Calculated properties

r2SCAN meta-GGA predicts that Ti on Si's site near the interface of pseudomorphic Si0.75Ge0.25 on Si(001) (2.1 Å into the Si0.75Ge0.25 from interface 1, at a site bonded to 4 Si) (remark: one site in one model; shallow levels aren't counted) has a stable defect charge at EF − EV = 0, with EV that of Si0.75Ge0.25 of 0.00 e and a q (EF at Si0.75Ge0.25 CBM) of -1 e.

HISS predicts that a Si dangling bond (backed by two Si and one O) with added O near the interface of SiO2 on Si0.75Ge0.25(001) strained to Si (0.8 Å into the Si0.75Ge0.25 from interface 2) (remark: one site in one model; shallow levels aren't counted; a lower structure may be missing; the passivant also bonds to other atoms) has a stable defect charge at EF − EV = 0, with EV that of Si0.75Ge0.25 of 0.00 e and a q (EF at Si0.75Ge0.25 CBM) of -1 e.